First-principles data

CaZn2Ga2N4 in Cm by LMBJ (remark: doubtful) => hole effective mass mh* harmonically averaged over directions 0.774 m0
YHSe2 in Pmn21 by optB88-vdW => hole effective mass mh* harmonically averaged over directions 0.504 m0
Ag3AuTe2 in R32 by vdW-DF3-opt2 => hole effective mass mh* harmonically averaged over directions 0.712 m0
In4ZnMgO8 in F-43m, cubic by DFT-PBEsol (remark: doubtful) => hole effective mass mh* harmonically averaged over directions 1.587 m0
Sr2H4Se3S in Cm by rVV10 => hole effective mass mh* harmonically averaged over directions 0.662 m0, frequency of the highest optical mode at Γ in the computed cell 2559 cm⁻¹, mixing energy relative to SrH2S2 and SrH2Se2 in the P-3m1 structure 1.360 meV atom⁻¹
IrAgCs2Cl6 in P-3m1, trigonal by DFT-PBEsol => hole effective mass mh* harmonically averaged over directions 2.043 m0, VRH shear modulus G 4.62 GPa, E_Hill 12.07 GPa, elastic tensor component C11 24.30 GPa, elastic tensor component C12 7.60 GPa
InMgCsBr2Cl4 in C2, monoclinic by DFT-PBEsol (remark: doubtful) => hole effective mass mh* harmonically averaged over directions 3.750 m0
SbAlF6 in R-3 by HISS (remark: doubtful) => hole effective mass mh* harmonically averaged over directions 3.310 m0
PbLi2SSe2 in Cmc21, orthorhombic by DFT-PBEsol (remark: doubtful: two programs disagree under PBEsol) => hole effective mass mh* harmonically averaged over directions 0.947 m0
In2BaSe4 in I422, tetragonal by DFT (r2SCAN) => hole effective mass mh* harmonically averaged over directions 0.949 m0, frequency of the highest optical mode at Γ in the computed cell 240.9 cm⁻¹
Zn2Li2RbCsO4 in C222, orthorhombic by rMS-RPBEl (remark: doubtful) => hole effective mass mh* harmonically averaged over directions 2.832 m0
Zn3Hg2CdS6 in P3m1, trigonal by DFT-PBEsol => hole effective mass mh* harmonically averaged over directions 0.204 m0, VRH shear modulus G 22.54 GPa, E_Hill 60.81 GPa, elastic tensor component C11 97.60 GPa, elastic tensor component C12 47.04 GPa
AuRhO2 in R-3m by DFT-PBEsol => hole effective mass mh* harmonically averaged over directions 2.326 m0, VRH shear modulus G 49.39 GPa, E_Hill 136.6 GPa, elastic tensor component C11 251.5 GPa, elastic tensor component C12 125.9 GPa, elastic tensor component C13 166.2 GPa
MgTiSe3 in R-3 by GLLB-SC => hole effective mass mh* harmonically averaged over directions 0.388 m0
Ba2SrS3 in Immm by DFT-PBEsol => hole effective mass mh* harmonically averaged over directions 0.543 m0, VRH shear modulus G 28.02 GPa, E_Hill 70.41 GPa, polycrystalline Poisson's ratio ν (Hill average) 0.256, polycrystalline longitudinal sound velocity 4.500 km s⁻¹
GaYN2 in P-4m2, tetragonal by DFT (LDA) => hole effective mass mh* harmonically averaged over directions 1.295 m0, VRH shear modulus G 31.91 GPa, E_Hill 89.30 GPa, elastic tensor component C11 240.3 GPa, elastic tensor component C12 73.49 GPa
AlGaInP2As in Cm, monoclinic by r2SCAN+D4 => hole effective mass mh* harmonically averaged over directions 0.221 m0
CsKLuInCl6 in R3 by DFT (LDA) (remark: doubtful) => hole effective mass mh* harmonically averaged over directions 0.983 m0
SrCaHf3O8 in Cm by DFT-PBEsol (remark: doubtful) => hole effective mass mh* harmonically averaged over directions 2.435 m0
Sn8S3Se4Te in R3m, rhombohedral by DFT (r2SCAN) (remark: doubtful: the gap is so narrow that the bands may be inverted) => hole effective mass mh* harmonically averaged over directions 0.226 m0
NbHf2Ag2PO10 in C2, monoclinic by DFT (r2SCAN) (remark: doubtful) => hole effective mass mh* harmonically averaged over directions 4.589 m0
PbB2SiO6 in R-3 by r2SCAN+rVV10 => hole effective mass mh* harmonically averaged over directions 1.458 m0
AlGaInP3 in P3m1, trigonal by SCAN+rVV10 => hole effective mass mh* harmonically averaged over directions 0.266 m0
Al4SeS3Cl4 in P1, triclinic by rVV10 => hole effective mass mh* harmonically averaged over directions 1.357 m0, VRH shear modulus G 10.68 GPa, E_Hill 27.08 GPa, frequency of the highest optical mode at Γ in the computed cell 542.6 cm⁻¹, mixing energy relative to AlSCl and AlSeCl in the C2/m structure 2.264 meV atom⁻¹, polycrystalline Poisson's ratio ν (Hill average) 0.268